{"formula": "WS₂ (tungsten(IV) sulfide)", "case": "two-dimensional structure, +2% biaxial strain in its plane", "xc": "Stillinger-Weber (force field)", "energy relative to the unstrained structure [meV/atom]": 10.52, "average in-plane stress (tensile positive) [N/m]": 2.849}
{"formula": "Fe2Co3Ni3", "sg": "Fmmm", "case": "-4.5% uniaxial strain along [010]", "xc": "PET-OMat-S (machine-learned potential)", "energy relative to the unstrained structure [meV/atom]": 7.289, "uniaxial stress σ (positive in tension) [GPa]": -4.378}